Task: estimate the HISS result for the Sn_Zn defect in zincblende ZnSe (F-43m) (μ_tot(q = +2) = 0 μB, μ_tot(q = +1) = 1 μB) (remark: such values missed their lab check).
Answer: Franck–Condon relaxation energy in charge state +2 after a vertical transition from charge state +1 0.58 eV, Huang–Rhys factor for lattice relaxation after the charge-state change +1 → +2, evaluated in charge state +2 25, effective phonon frequency ħΩ for charge state +2 in the +2/+1 configuration coordinate diagram 23 meV, Franck–Condon relaxation energy in charge state +1 after a vertical transition from charge state +2 0.60 eV, Huang–Rhys factor for lattice relaxation after the charge-state change +2 → +1, evaluated in charge state +1 28 and effective phonon frequency ħΩ for charge state +1 in the +2/+1 configuration coordinate diagram 21 meV

Task: estimate the harmonic transition-state theory on r²SCAN+rVV10//rev-vdW-DF2 result for the reaction MoCl₅* + SiH₃* → MoCl₄* + SiH₃Cl* on the Si-terminated Mo₅Si₃(110) surface (remark: the same calculation in rev-vdW-DF2 missed its lab check on barriers; a much lower path may exist; only an estimate, as no saddle converged; further bonds break past the saddle).
Answer: log10 of the forward rate constant in site⁻¹ s⁻¹ at 200 °C and unit coverages -13.2, log10 of the forward rate constant in site⁻¹ s⁻¹ at 300 °C and unit coverages -8.4 and log10 of the forward rate constant in site⁻¹ s⁻¹ at 400 °C and unit coverages -5.0

Task: estimate the LAK ΔSCF on r²SCAN geometries result for an O atom (neighbours In at 2.06 Å (which has 5 O), In at 2.09 Å (5 O), In at 2.13 Å (5 O)) in amorphous In-Zn mixed oxide with a molar In-to-Zn ratio of 2:1 (pristine structure from quench run 8) (remark: not checked against measurements; a learned potential made the glass).
Answer: O 1s core-level binding energy shift relative to the O average in the defect-free film -0.15 eV

Task: estimate the r²SCAN ΔSCF on r²SCAN+rVV10 geometries result for a Sn atom (in I3Sn; bonded to 3 I, and to 2 O of the surface) of the adsorbed product of the step O-H* + SnI4 → O-SnI3* + HI on hydroxyl-covered wurtzite-type ZnO(0001) bearing 5.6 bridge-bonded OH groups per square nanometer (coverage 0.92 × 10¹⁴ cm⁻²) (remark: not checked against measurements; the slab has an unscreened polarization field; the product may have lower forms).
Answer: initial-state Sn 3d5/2 chemical shift referenced to Sn bonded to 4 I atoms in the free SnI₄ molecule -2.52 eV

Q: What does r²SCAN molecular dynamics give for the recoil ejection of GeCl2 from the surface of surface formed when 12.5 Cl atoms per nm² are added to clean Ge(100) with p(2×2) dimer buckling (T = 0 K, supercell area 1.28 nm², one trajectory following a 3.313 eV outward normal recoil of the whole GeCl₂ species, with its Ge atom 1.46 Å deeper than the topmost atom and 2 Ge–Ge bonds to the surface)?
A: The GeCl₂ displacement along the outward normal at t = 24.79 fs is 0.500 Å, the GeCl₂ displacement along the outward normal at t = 56.02 fs is 1.04 Å, the GeCl₂ displacement along the outward normal at t = 96.21 fs is 1.54 Å, the GeCl₂ displacement along the outward normal at t = 149.79 fs is 2.02 Å, the GeCl₂ displacement along the outward normal at t = 216.77 fs is 2.52 Å and the GeCl₂ displacement along the outward normal at t = 297.15 fs is 3.02 Å.

Task: estimate the PBEsol result for randomly placed Cu atoms on Ta sites in Ta2N (P-3m1) (12.1 per 100 lattice sites, or 18% of the Ta sites).
Answer: d_min(Cu–Cu) 2.41 Å, smallest separation between any copper atom and its nearest nitrogen neighbour 2.07 Å, smallest separation between any copper atom and its nearest tantalum neighbour 2.57 Å, d_min(N–N) 2.86 Å, smallest separation between any nitrogen atom and its nearest tantalum neighbour 1.94 Å and d_min(Ta–Ta) 2.85 Å

Q: What does rev-vdW-DF2 give for an ordered monolayer of the alkene C20H40 (C-H* + R-CH=CH2 → C-CH2CH2R*, R = octadecyl) on H-covered diamond(111) with one H per top C site (areal density 5.21 nm⁻², 2-molecule supercell) (remark: this kind of calculation missed its lab check)?
A: The monolayer height, measured from the uncoated surface's highest atom to the molecules' highest atom with H omitted is 23.9 Å.

Q: What does r²SCAN on r²SCAN+rVV10 geometries give for a surface Ti atom (bonded to 5 N, and to C of the adsorbate; 0.1 Å above the adsorbate-free surface's top heavy atom; one of 2 alike) beside the adsorbed product of the step AlMe2* → AlMe* + Me* (earlier: AlMe3 monomer dissociates at its bond to Me) on bare TiN(100) (coverage 0.86 per nm²) (remark: the program warned about the relaxation's electronic state; the product may have lower forms)?
A: The Ti Bader charge (ground state) is 1.93 e and the Bader charge on core-ionised Ti, counting the hole's positive charge is 1.55 e.

Task: estimate the PBEsol on HSE06 geometries result for the Ti_Zr-N_O associate in monoclinic ZrO₂ (P2₁/c) (charge +2, spin 1/2, on the O site with 3 Zr at a mean 2.09 Å, about C1 symmetry, nucleus: Zr with 6 O at 2.05 to 2.27 Å and 1 N at 2.37 Å, 2.37 Å from the atom with the most spin).
Answer: site spin magnetisation (Voronoi-cell integration) -0.002 electrons

Task: estimate the ωB97X-D3(BJ) result for the reactant-side complex (gas-phase ligand exchange, InH₂Cl + BH₃ → InH₃ + BH₂Cl) (S = 0).
Answer: In–Cl distance (bond broken in the reaction) 2.31 Å, bond order (Mayer) of the In–Cl bond broken on going from reactants to products 1.00, B–H distance (bond broken in the reaction) 1.29 Å, bond order (Mayer) of the B–H bond broken on going from reactants to products 0.61, In–H distance (bond formed in the reaction) 1.95 Å and Mayer bond order of the new In–H bond made by the reaction 0.34

Task: estimate the r²SCAN+rVV10 result for Ga-doped polar orthorhombic Hf₀.₂₅Zr₀.₇₅O₂ (Pca2₁) with Ga on 12.5% of cation sites and charge-compensating vacancies on 3.12% of O sites (stress-free, Zr₂₁Hf₇Ga₄O₆₂ SQS supercell, one configuration) (remark: not checked against measurements; the polar phase is strongly distorted).
Answer: cell parameter a 5.258 Å, b-axis lattice parameter 5.028 Å and c-axis lattice parameter 5.070 Å

Task: estimate the HSE06 result for interstitial C close to the interface of a nitrided SiO₂ layer on 4H-SiC(11-20) (interface 2, 0.9 Å deep in a-SiO₂, charge +2 bonded to 1 N, charge -2 bonded to 1 H + 1 O + 2 Si) (remark: one site in one model; one charge is only metastable; this method missed its lab check; includes rebonding).
Answer: vertical charge transition level (charge +2 to +1) above the valence-band maximum of 4H-SiC 1.93 eV, relaxation energy after the vertical transition from charge +2 to +1 1.95 eV and mass-weighted distortion ΔQ (+2/+1) 11.7 amu^½ Å

Q: What does detailed balance with unit sticking on rev-vdW-DF2 give for CH₃CH₂CH₃(ads) on Ti₅Si₃(0001) with Si/Ti termination (remark: this method missed its lab check on binding energies; the program warned about an electronic state)?
A: The log10 k_des(200 °C) in s⁻¹ is 11.6, the log10 k_des(300 °C) in s⁻¹ is 12.4 and the log10 k_des(400 °C) in s⁻¹ is 12.9.

Task: estimate the rev-vdW-DF2 result for Al(CH3CH(CH2)CH3)Cp adsorbed on Al-terminated NiAl(100) (remark: this method missed its lab check; an adsorbate's ring lies on the surface, and has nearly left its metal; some starts fell apart, so it may be short-lived).
Answer: E_form (ref. Al(s), CH₄(g), H₂(g)) 5.99 eV

Q: What does r²SCAN ΔSCF on r²SCAN+rVV10 geometries give for a surface O atom (bonded to H and 2 Hf; donating an H bond to Br; 0.2 Å below the adsorbate-free surface's top heavy atom) beside reacted HBr (split into Br (on Hf) and H (on O)) on hydroxylated monoclinic HfO₂(001) surface (7.6 bridging OH/nm²) (coverage 0.95 × 10¹⁴ cm⁻²) (remark: its lab check passed, but had no case like this; other products may be lower)?
A: The O 1s core-level binding energy (CLBE, from the surface's pre-adsorption vacuum level, aligned to one measured peak) is 536.79 eV, the binding energy offset of the oxygen 1s photoemission peak from the substrate's own peak is 1.49 eV, the initial-state term of ΔEB(O 1s) relative to the substrate line is 0.56 eV and the O 1s core-level shift from the substrate line (final-state part only) is 0.93 eV.

Q: What does HSE06 give for La on Hf's site next to Ta on Hf's site in HfZrO4 (Pc) (polar orthorhombic phase, Hf and Zr in alternate (001) planes, charge +1, spin 1/2, about C1 symmetry, nucleus: Zr with 7 O at 2.01 to 2.33 Å, 2.1 Å from the atom with the most spin) (remark: a lower, rearranged state exists; the isotropic part lacks core polarization)?
A: The b(⁹¹Zr) (axial hf coupling, A∥ = a + 2b) is 0.91 MHz.